Relaxed structures from a DFT study of an Al vacancy near the interface of pseudomorphic Al0.25Ga0.75N on GaN(0001)

They can include metastable forms and reference structures, such as a clean host or a free molecule. Learned potentials proposed many of the starting structures, and made any amorphous part.

A periodic cell (Al39Ga280N320, net moment 3 μB), relaxed in HSE06:
639
Lattice="12.7344 11.0283 0 -12.7344 11.0283 0 0 0 25.7721" pbc="T T T"
N -0.002 1.841 0.714
N -4.779 4.594 0.714
N -1.592 4.595 0.715
N 1.588 4.595 0.713
N 4.777 4.595 0.713
N -6.368 7.352 0.67
N -3.185 7.355 0.713
N -0.002 7.353 0.669
N 3.182 7.355 0.713
N 6.367 7.353 0.669
N -11.142 10.107 0.714
N -7.962 10.107 0.713
N -4.774 10.108 0.714
N -1.595 10.108 0.713
N 1.592 10.108 0.713
N 4.772 10.108 0.713
N 7.96 10.108 0.713
N 11.139 10.108 0.714
N -9.552 12.867 0.656
N -6.367 12.869 0.713
N -3.184 12.867 0.669
N -0.001 12.868 0.714
N 3.182 12.866 0.669
N 6.366 12.868 0.714
N 9.549 12.867 0.67
N -4.777 15.623 0.715
N -1.591 15.622 0.714
N 1.589 15.622 0.714
N 4.776 15.622 0.714
N -3.184 18.383 0.713
N -0.001 18.38 0.67
N 3.182 18.381 0.715
Ga -3.185 3.671 1.337
Ga -0.002 3.677 1.349
Ga 3.182 3.669 1.331
Ga -4.781 6.436 1.337
Ga -1.589 6.437 1.337
Ga 1.586 6.437 1.337
Ga 4.779 6.437 1.337
Ga -9.552 9.19 1.349
Ga -6.368 9.184 1.337
Ga -0.001 9.185 1.337
Ga 3.182 9.191 1.35
Ga 6.366 9.185 1.337
Ga 4.769 11.95 1.337
Ga 11.136 11.95 1.337
Ga -11.137 11.951 1.331
Ga -7.967 11.951 1.331
Ga -4.772 11.95 1.337
Ga -1.597 11.95 1.337
Ga 1.596 11.95 1.337
Ga 7.962 11.95 1.337
Ga -6.368 14.705 1.349
Ga -3.184 14.699 1.338
Ga 3.182 14.698 1.337
Ga -4.781 17.465 1.337
Ga -1.588 17.464 1.337
Ga 1.586 17.463 1.337
Ga 4.779 17.463 1.337
Ga -0.001 20.213 1.337
Ga -3.185 9.19 1.35
Ga 9.55 9.19 1.35
Ga -0.001 14.704 1.35
Ga 6.366 14.704 1.35
N -3.185 3.674 3.294
N -0.002 3.676 3.301
N 3.182 3.674 3.29
N -4.778 6.434 3.294
N -1.591 6.435 3.294
N 1.589 6.435 3.294
N 4.776 6.435 3.294
N -9.552 9.19 3.301
N -6.368 9.188 3.294
N -3.185 9.19 3.302
N -0.001 9.188 3.294
N 3.182 9.191 3.302
N 6.366 9.188 3.294
N 9.549 9.19 3.302
N -11.141 11.949 3.29
N -7.963 11.949 3.29
N -4.775 11.948 3.294
N -1.595 11.948 3.294
N 1.593 11.948 3.294
N 4.772 11.948 3.294
N 7.959 11.948 3.294
N 11.139 11.948 3.294
N -6.368 14.705 3.301
N -3.185 14.702 3.295
N -0.001 14.704 3.302
N 3.182 14.702 3.294
N 6.366 14.704 3.302
N -4.778 17.463 3.294
N -1.591 17.462 3.294
N 1.589 17.462 3.294
N 4.776 17.462 3.294
N -0.001 20.216 3.294
Ga 0 1.837 3.929
Ga -4.776 4.596 3.931
Ga -1.594 4.596 3.93
Ga 1.592 4.595 3.929
Ga 4.773 4.595 3.929
Ga -6.368 7.352 3.934
Ga -3.185 7.351 3.931
Ga -0.001 7.352 3.934
Ga 3.182 7.351 3.93
Ga 6.366 7.352 3.934
Ga -11.144 10.111 3.929
Ga -7.959 10.111 3.929
Ga -4.777 10.11 3.931
Ga -1.592 10.11 3.931
Ga 1.59 10.11 3.931
Ga 4.775 10.11 3.931
Ga 7.957 10.11 3.931
Ga 11.142 10.11 3.931
Ga -9.552 12.866 3.932
Ga -6.369 12.865 3.929
Ga -3.185 12.866 3.934
Ga -0.001 12.865 3.931
Ga 3.182 12.866 3.934
Ga 6.366 12.865 3.931
Ga 9.55 12.866 3.934
Ga -4.776 15.624 3.93
Ga -1.594 15.624 3.931
Ga 1.592 15.624 3.931
Ga 4.773 15.624 3.931
Ga -3.185 18.38 3.931
Ga -0.001 18.38 3.934
Ga 3.182 18.379 3.93
N -0.001 1.838 5.886
N -4.776 4.595 5.887
N -1.593 4.596 5.887
N 1.591 4.595 5.886
N 4.774 4.595 5.886
N -6.368 7.352 5.889
N -3.185 7.352 5.887
N -0.001 7.352 5.889
N 3.182 7.352 5.887
N 6.366 7.353 5.889
N -11.144 10.11 5.886
N -7.96 10.11 5.886
N -4.777 10.11 5.887
N -1.593 10.11 5.887
N 1.59 10.11 5.887
N 4.774 10.11 5.887
N 7.957 10.11 5.887
N 11.142 10.11 5.887
N -9.552 12.866 5.887
N -6.368 12.866 5.886
N -3.185 12.866 5.889
N -0.001 12.866 5.888
N 3.182 12.866 5.889
N 6.366 12.866 5.888
N 9.549 12.866 5.889
N -4.776 15.624 5.887
N -1.593 15.624 5.887
N 1.591 15.623 5.887
N 4.774 15.623 5.887
N -3.185 18.38 5.887
N -0.001 18.38 5.889
N 3.182 18.38 5.887
Ga -3.185 3.677 6.523
Ga -0.001 3.676 6.522
Ga 3.182 3.677 6.522
Ga -4.776 6.433 6.523
Ga -1.593 6.433 6.523
Ga 1.591 6.433 6.522
Ga 4.774 6.433 6.522
Ga -9.552 9.191 6.522
Ga -6.369 9.191 6.522
Ga -3.185 9.19 6.523
Ga -0.001 9.191 6.523
Ga 3.182 9.191 6.523
Ga 6.366 9.191 6.523
Ga 9.55 9.19 6.523
Ga -11.144 11.947 6.522
Ga -7.96 11.947 6.522
Ga -4.777 11.947 6.522
Ga -1.593 11.947 6.523
Ga 1.59 11.947 6.524
Ga 4.775 11.947 6.524
Ga 7.957 11.947 6.523
Ga 11.142 11.947 6.522
Ga -6.369 14.704 6.522
Ga -3.185 14.705 6.523
Ga -0.001 14.704 6.523
Ga 3.182 14.705 6.524
Ga 6.366 14.704 6.523
Ga -4.776 17.461 6.523
Ga -1.593 17.461 6.523
Ga 1.591 17.461 6.523
Ga 4.774 17.461 6.523
Ga -0.001 20.219 6.522
N -3.185 3.676 8.478
N -0.001 3.676 8.48
N 3.182 3.677 8.478
N -4.776 6.433 8.479
N -1.593 6.434 8.478
N 1.591 6.433 8.478
N 4.774 6.433 8.478
N -9.552 9.19 8.48
N -6.368 9.19 8.478
N -3.185 9.19 8.481
N -0.001 9.191 8.479
N 3.182 9.191 8.481
N 6.366 9.191 8.479
N 9.549 9.19 8.481
N -11.144 11.947 8.478
N -7.96 11.947 8.478
N -4.777 11.947 8.478
N -1.593 11.947 8.479
N 1.59 11.947 8.479
N 4.774 11.947 8.479
N 7.957 11.947 8.479
N 11.141 11.947 8.478
N -6.368 14.705 8.48
N -3.184 14.705 8.478
N -0.001 14.704 8.481
N 3.182 14.704 8.479
N 6.366 14.704 8.481
N -4.776 17.462 8.478
N -1.593 17.461 8.479
N 1.591 17.461 8.478
N 4.774 17.461 8.478
N -0.001 20.219 8.478
Ga -0.001 1.837 9.114
Ga -4.776 4.596 9.116
Ga -1.595 4.596 9.114
Ga 1.592 4.596 9.114
Ga 4.773 4.596 9.114
Ga -6.368 7.352 9.113
Ga -3.185 7.351 9.116
Ga -0.001 7.352 9.113
Ga 3.182 7.351 9.115
Ga 6.366 7.353 9.113
Ga -11.145 10.11 9.114
Ga -7.959 10.11 9.114
Ga -4.777 10.11 9.115
Ga -1.592 10.11 9.116
Ga 1.589 10.11 9.116
Ga 4.775 10.11 9.116
Ga 7.957 10.11 9.116
Ga 11.142 10.11 9.115
Ga -9.552 12.866 9.112
Ga -6.368 12.865 9.114
Ga -3.185 12.866 9.113
Ga -0.001 12.865 9.116
Ga 3.182 12.866 9.114
Ga 6.366 12.865 9.116
Ga 9.549 12.866 9.113
Ga -4.775 15.624 9.114
Ga -1.594 15.624 9.116
Ga 1.592 15.624 9.116
Ga 4.773 15.624 9.116
Ga -3.185 18.379 9.116
Ga -0.001 18.38 9.113
Ga 3.182 18.379 9.114
N -0.001 1.835 11.071
N -4.775 4.597 11.072
N -1.597 4.597 11.071
N 1.593 4.597 11.071
N 4.772 4.597 11.071
N -3.185 7.35 11.073
N -6.368 7.352 11.067
N -0.002 7.353 11.067
N 3.182 7.35 11.071
N 6.367 7.353 11.067
N -11.147 10.111 11.071
N -7.957 10.111 11.071
N -4.779 10.111 11.071
N -1.591 10.111 11.073
N 1.588 10.111 11.073
N 4.777 10.111 11.073
N 7.956 10.111 11.073
N 11.143 10.111 11.071
N -9.552 12.867 11.066
N -6.368 12.864 11.071
N -3.184 12.867 11.067
N -0.001 12.863 11.073
N 3.182 12.866 11.068
N 6.366 12.863 11.073
N 9.549 12.867 11.066
N -4.773 15.626 11.071
N -1.595 15.625 11.072
N 1.593 15.624 11.073
N 4.772 15.624 11.073
N -3.184 18.378 11.073
N -0.001 18.38 11.067
N 3.182 18.376 11.071
Ga -3.185 3.674 11.71
Ga -0.002 3.677 11.695
Ga 3.182 3.675 11.708
Ga -4.779 6.434 11.71
Ga -1.592 6.435 11.71
Ga 1.588 6.436 11.709
Ga 4.776 6.436 11.709
Ga -9.552 9.189 11.695
Ga -6.368 9.187 11.709
Ga -3.185 9.191 11.7
Ga -0.002 9.188 11.711
Ga 3.182 9.19 11.7
Ga 6.366 9.188 11.711
Ga 9.55 9.191 11.7
Ga -11.142 11.948 11.708
Ga -7.962 11.948 11.708
Ga -4.774 11.948 11.709
Ga -1.595 11.949 11.711
Ga 1.593 11.948 11.711
Ga 4.772 11.948 11.711
Ga 7.96 11.949 11.711
Ga 11.139 11.948 11.709
Ga -6.367 14.705 11.695
Ga -3.184 14.702 11.71
Ga -0.001 14.704 11.699
Ga 3.182 14.702 11.711
Ga 6.366 14.704 11.699
Ga -4.778 17.463 11.71
Ga -1.591 17.463 11.71
Ga 1.589 17.462 11.71
Ga 4.776 17.462 11.71
Ga -0.002 20.216 11.709
N -0.004 3.678 13.642
N -9.552 9.187 13.642
N -3.186 9.191 13.648
N 3.182 9.19 13.648
N 9.55 9.191 13.648
N -6.366 14.706 13.641
N -0.001 14.704 13.647
N 6.366 14.704 13.647
N -3.185 3.642 13.671
N 3.182 3.642 13.67
N -4.807 6.45 13.671
N -1.564 6.451 13.671
N 1.56 6.453 13.669
N 4.805 6.453 13.669
N -6.367 9.154 13.669
N -0.002 9.156 13.671
N 6.366 9.156 13.671
N -11.114 11.965 13.67
N -7.99 11.965 13.67
N -4.745 11.964 13.669
N -1.623 11.965 13.671
N 1.621 11.964 13.671
N 4.744 11.964 13.671
N 7.988 11.965 13.671
N 11.11 11.964 13.669
N -3.184 14.67 13.671
N 3.182 14.669 13.671
N -4.806 17.48 13.671
N -1.563 17.478 13.671
N 1.56 17.478 13.671
N 4.804 17.478 13.671
N -0.002 20.183 13.669
Ga -0.005 1.842 14.281
Ga -4.779 4.594 14.287
Ga -1.593 4.595 14.287
Ga 1.585 4.596 14.282
Ga 4.779 4.596 14.282
Al -6.369 7.352 14.274
Ga -3.186 7.355 14.288
Al -0.002 7.353 14.274
Ga 3.182 7.354 14.289
Al 6.367 7.353 14.274
Ga -11.142 10.104 14.281
Ga -7.962 10.105 14.282
Ga -4.776 10.109 14.289
Ga -1.595 10.109 14.288
Ga 1.592 10.108 14.288
Ga 4.773 10.108 14.288
Ga 7.96 10.109 14.288
Ga 11.141 10.109 14.289
Al -9.552 12.867 14.265
Ga -6.365 12.871 14.282
Al -3.184 12.866 14.274
Ga -0.001 12.868 14.288
Al 3.182 12.866 14.274
Ga 6.366 12.868 14.288
Al 9.549 12.867 14.273
Ga -4.777 15.623 14.287
Ga -1.591 15.622 14.288
Ga 1.589 15.622 14.288
Ga 4.776 15.622 14.288
Ga -3.184 18.383 14.288
Al -0.001 18.38 14.274
Ga 3.182 18.381 14.287
N -0.004 1.879 16.235
N -4.808 4.577 16.244
N -1.566 4.58 16.244
N 1.554 4.578 16.235
N 4.811 4.578 16.235
N -6.369 7.351 16.168
N -3.187 7.389 16.245
N -0.003 7.353 16.169
N 3.182 7.385 16.246
N 6.368 7.353 16.169
N -11.11 10.087 16.235
N -7.994 10.087 16.235
N -4.749 10.094 16.246
N -1.625 10.092 16.245
N 1.621 10.091 16.245
N 4.744 10.091 16.245
N 7.99 10.092 16.245
N 11.114 10.094 16.246
N -9.552 12.867 16.17
N -6.366 12.907 16.235
N -3.184 12.867 16.169
N -0.001 12.901 16.244
N 3.182 12.865 16.169
N 6.365 12.901 16.244
N 9.549 12.867 16.168
N -4.804 15.608 16.244
N -1.561 15.606 16.244
N 1.561 15.604 16.244
N 4.804 15.604 16.244
N -3.183 18.417 16.245
N 0 18.379 16.169
N 3.182 18.412 16.244
Ga -3.187 3.668 16.847
Al -0.004 3.678 16.841
Ga 3.182 3.663 16.827
Ga -4.785 6.437 16.847
Ga -1.588 6.439 16.848
Ga 1.582 6.436 16.849
Ga 4.783 6.436 16.849
Al -9.552 9.187 16.841
Ga -6.372 9.182 16.849
Al -3.187 9.192 16.844
Ga -0.003 9.183 16.848
Al 3.182 9.189 16.845
Ga 6.367 9.182 16.848
Al 9.552 9.192 16.844
Ga -11.132 11.954 16.827
Ga -7.972 11.954 16.828
Ga -4.771 11.954 16.849
Ga -1.6 11.952 16.847
Ga 1.598 11.95 16.848
Ga 4.767 11.95 16.848
Ga 7.965 11.952 16.847
Ga 11.135 11.954 16.849
Al -6.366 14.706 16.841
Ga -3.183 14.696 16.847
Al 0 14.703 16.844
Ga 3.182 14.694 16.848
Al 6.365 14.703 16.844
Ga -4.782 17.468 16.848
Ga -1.585 17.465 16.847
Ga 1.583 17.463 16.847
Ga 4.782 17.463 16.847
Ga 0.002 20.21 16.849
N -0.014 3.684 18.737
N 3.182 3.886 18.738
N -9.552 9.175 18.737
N -3.186 9.192 18.737
N 3.182 9.191 18.737
N 9.55 9.191 18.737
N -11.326 11.843 18.738
N -7.782 11.844 18.739
N -6.357 14.712 18.737
N 0 14.702 18.737
N 6.364 14.702 18.737
N -3.189 3.639 18.806
N -4.807 6.446 18.805
N -1.565 6.457 18.806
N 1.546 6.47 18.806
N 4.819 6.471 18.806
N -6.359 9.134 18.806
N -0.005 9.16 18.805
N 6.369 9.16 18.805
N -4.724 11.968 18.806
N -1.619 11.967 18.805
N 1.625 11.965 18.805
N 4.74 11.965 18.805
N 7.984 11.967 18.805
N 11.088 11.967 18.806
N -3.18 14.668 18.806
N 3.182 14.664 18.805
N -4.805 17.485 18.806
N -1.562 17.474 18.805
N 1.557 17.473 18.806
N 4.807 17.473 18.806
N -0.01 20.161 18.806
Ga -0.035 1.871 19.429
Ga -4.786 4.589 19.41
Ga -1.598 4.599 19.411
Ga 1.546 4.608 19.429
Ga 4.818 4.609 19.428
Al -6.365 7.34 19.41
Ga -3.189 7.362 19.41
Al -0.01 7.363 19.41
Ga 3.182 7.36 19.408
Al 6.375 7.363 19.41
Ga -11.133 10.063 19.429
Ga -7.972 10.066 19.428
Ga -4.772 10.107 19.408
Ga -1.602 10.109 19.41
Ga 1.597 10.106 19.41
Ga 4.768 10.106 19.409
Ga 7.967 10.109 19.41
Ga 11.136 10.106 19.408
Ga -6.337 12.898 19.428
Al -3.173 12.868 19.41
Ga 0.003 12.873 19.41
Al 3.182 12.865 19.409
Ga 6.362 12.873 19.41
Al 9.538 12.869 19.411
Ga -4.772 15.627 19.411
Ga -1.583 15.617 19.411
Ga 1.585 15.615 19.41
Ga 4.78 15.615 19.41
Ga -3.181 18.391 19.41
Al -0.004 18.368 19.41
Ga 3.182 18.374 19.411
N -6.368 7.346 21.3
N -0.006 7.357 21.3
N 6.371 7.357 21.3
N -3.179 12.867 21.3
N 3.182 12.865 21.299
N 9.544 12.868 21.301
N -0.002 18.374 21.3
N -0.015 1.881 21.375
N -4.81 4.575 21.369
N -1.564 4.579 21.37
N 1.547 4.586 21.375
N 4.817 4.587 21.375
N -3.187 7.39 21.369
N 3.182 7.391 21.368
N -11.114 10.077 21.375
N -7.99 10.076 21.375
N -4.745 10.091 21.369
N -1.627 10.093 21.369
N 1.623 10.091 21.369
N 4.742 10.091 21.369
N 7.991 10.093 21.369
N 11.109 10.091 21.368
N -6.355 12.909 21.375
N 0.001 12.903 21.369
N 6.364 12.903 21.369
N -4.806 15.607 21.37
N -1.559 15.603 21.369
N 1.559 15.602 21.369
N 4.806 15.602 21.369
N -3.183 18.418 21.369
N 3.182 18.414 21.37
N -9.552 12.867 21.492
Ga -3.187 3.668 21.974
Al -0.006 3.679 21.983
Ga 3.182 3.697 21.957
Ga -4.783 6.435 21.974
Ga -1.588 6.44 21.974
Ga 1.579 6.448 21.975
Ga 4.785 6.448 21.975
Al -9.552 9.185 21.983
Ga -6.363 9.174 21.975
Al -3.185 9.191 21.973
Ga -0.003 9.185 21.973
Al 3.182 9.192 21.973
Ga 6.367 9.185 21.973
Al 9.55 9.191 21.973
Ga -11.161 11.937 21.958
Ga -7.943 11.937 21.957
Ga -4.76 11.95 21.975
Ga -1.597 11.952 21.974
Ga 1.599 11.951 21.973
Ga 4.766 11.951 21.973
Ga 7.962 11.952 21.974
Ga 11.124 11.95 21.976
Al -6.364 14.708 21.983
Ga -3.183 14.696 21.975
Al 0 14.703 21.974
Ga 3.182 14.694 21.973
Al 6.365 14.703 21.974
Ga -4.782 17.468 21.974
Ga -1.586 17.463 21.974
Ga 1.583 17.462 21.974
Ga 4.782 17.462 21.974
Ga -0.007 20.202 21.976
N -3.186 3.637 23.931
N 3.182 3.649 23.929
N -0.003 3.678 23.873
N -4.81 6.452 23.931
N -1.559 6.454 23.931
N 1.555 6.457 23.931
N 4.81 6.457 23.931
N -6.366 9.147 23.931
N -9.552 9.188 23.873
N -3.184 9.19 23.867
N -0.002 9.152 23.93
N 3.182 9.191 23.867
N 6.366 9.152 23.93
N 9.549 9.19 23.867
N -11.12 11.961 23.929
N -7.984 11.961 23.929
N -4.739 11.966 23.931
N -1.626 11.967 23.93
N 1.625 11.967 23.93
N 4.74 11.967 23.93
N 7.991 11.967 23.93
N 11.103 11.966 23.931
N -6.366 14.706 23.873
N -3.184 14.665 23.931
N -0.001 14.704 23.868
N 3.182 14.664 23.93
N 6.366 14.704 23.868
N -4.81 17.482 23.931
N -1.559 17.48 23.931
N 1.556 17.48 23.931
N 4.809 17.48 23.931
N -0.004 20.176 23.931
Ga -0.004 1.843 24.533
Ga -4.782 4.592 24.533
Ga -1.591 4.594 24.535
Ga 1.585 4.596 24.533
Ga 4.779 4.596 24.533
Al -6.368 7.35 24.543
Ga -3.185 7.358 24.532
Al -0.003 7.354 24.542
Ga 3.182 7.359 24.533
Al 6.367 7.354 24.542
Ga -11.141 10.104 24.533
Ga -7.962 10.104 24.533
Ga -4.771 10.106 24.533
Ga -1.598 10.107 24.532
Ga 1.595 10.107 24.532
Ga 4.77 10.107 24.532
Ga 7.962 10.107 24.532
Ga 11.136 10.106 24.533
Al -9.552 12.866 24.518
Ga -6.365 12.871 24.533
Al -3.183 12.867 24.542
Ga 0 12.871 24.533
Al 3.182 12.866 24.541
Ga 6.365 12.871 24.533
Al 9.548 12.867 24.543
Ga -4.779 15.622 24.534
Ga -1.588 15.62 24.533
Ga 1.586 15.62 24.533
Ga 4.778 15.62 24.533
Ga -3.184 18.386 24.532
Al -0.002 18.378 24.543
Ga 3.182 18.383 24.534
